First-principles data

r2SCAN gives NiRu4Ge5 in C2/m, #12 a DOS near EF (about ±0.4 eV) of 0.519 states/eV per atom.
r2SCAN+rVV10 predicts that a neutral Va(Ir) center in CuIrSc2 in P4/mmm, #123 (32-site supercell) has a DOS near EF (about ±0.4 eV) of 0.593 states/eV per atom.
LAK predicts that a neutral Ti(i) center in In2FeTi6 in P-62m, #189 (27-site supercell) has a DOS near EF (about ±0.4 eV) of 0.988 states/eV per atom.
PBEsol gives W3P in C2, #5 a DOS near EF (about ±0.4 eV) of 0.592 states/eV per atom.
r2SCAN predicts that a neutral Va(Sr) center in Al3ZnAg4Sr2 in P-4m2, #115 (40-site supercell) has a DOS near EF (about ±0.4 eV) of 0.513 states/eV per atom.
BEEF-vdW predicts that a Pd(Cu) center (14-fold site) in In2Cu17 in R-3m, #166 (on 1 of 34 sublattice sites) has a DOS near EF (about ±0.4 eV) of 0.332 states/eV per atom.
HSE06 gives Mn substituting for Fe (next to 4 Fe and 4 Si) in Fe3Si in Fm-3m (4.17% Mn) (remark: doubtful: the cells may be in different spin or electronic states, so their differences needn't come from the stated change) a DOS near EF (about ±0.4 eV) of 0.330 states/eV per atom, a spin polarisation of the electronic states near the Fermi level of -38.93 % and a cell spin magnetic moment of 62.71 μB.
HSE06 predicts that a Co(Ir) center in AlCuIrTi in F-43m, #216 (on 1 of 8 sublattice sites) has a DOS near EF (about ±0.4 eV) of 0.555 states/eV per atom.
PBEsol gives a C(B) center in Ni6IrCa3B2 in C2/m, #12 (on 1 of 6 sublattice sites) a DOS near EF (about ±0.4 eV) of 0.515 states/eV per atom.
r2SCAN predicts that AlV4B5 in Amm2, #38 has a DOS near EF (about ±0.4 eV) of 0.425 states/eV per atom.
HSE06 predicts that RuCu7V in Imm2, #44 has a DOS near EF (about ±0.4 eV) of 0.330 states/eV per atom.
r2SCAN+rVV10 gives a neutral C interstitial in CaCo3B2 in P6/mmm (36-atom cell) a DOS near EF (about ±0.4 eV) of 0.390 states/eV per atom.
HSE06 predicts that a neutral Ga-on-Pt antisite in Mg2PtGaO6 in R3 (40-atom cell) (remark: doubtful: the average over energy may be far from the value at the Fermi level itself, and can even change the other way) has a DOS near EF (about ±0.4 eV) of 0.237 states/eV per atom.
HSE06 gives GaIn2Zr in P4/mmm, #123 a DOS near EF (about ±0.4 eV) of 0.349 states/eV per atom.
PBEsol gives an As(Ge) center in ZrGe in Pnma, #62 (on 1 of 16 sublattice sites) a DOS near EF (about ±0.4 eV) of 0.327 states/eV per atom.
HSE06 gives MoWV6 in P4/mmm, #123 a DOS near EF (about ±0.4 eV) of 1.114 states/eV per atom.
r2SCAN+D3(BJ) predicts that GaInPSb in P3m1, #156 has a DOS near EF (about ±0.4 eV) of 0.127 states/eV per atom.
r2SCAN+SOC gives a neutral N interstitial in TaNb8 in I4/mmm (27-atom cell) (remark: doubtful) a DOS near EF (about ±0.4 eV) of 1.136 states/eV per atom.
PBEsol gives Co substituting for Pd (5-fold site) in Ca2Pd3AgSb4 in C222 (1 in 9) a DOS near EF (about ±0.4 eV) of 0.406 states/eV per atom.
MS-PBEl gives a Bi(In) center in rock salt InTe (on 1 of 16 sublattice sites) a DOS near EF (about ±0.4 eV) of 0.445 states/eV per atom.
SOGGA11 predicts that a Ba(Hf) center in Hf2Ge in I4/mcm, #140 (on 1 of 16 sublattice sites) has a DOS near EF (about ±0.4 eV) of 0.573 states/eV per atom.
HISS gives NiLaO3 in R-3c, #167 a DOS near EF (about ±0.4 eV) of 0.197 states/eV per atom.
PBEsol predicts that Ga5InZn2Sr2 in C2, #5 has a DOS near EF (about ±0.4 eV) of 0.324 states/eV per atom, a frequency of the highest optical mode at Γ in the computed cell of 226.3 cm⁻¹ and an energy relative to the composition-weighted average of SrZnIn3 and SrZnGa3 in their I4mm forms of 8.346 meV atom⁻¹.
BLYP predicts that a neutral B(i) center in Pd6Ba2GeAs in R-3m, #166 (30-site supercell) has a DOS near EF (about ±0.4 eV) of 0.363 states/eV per atom.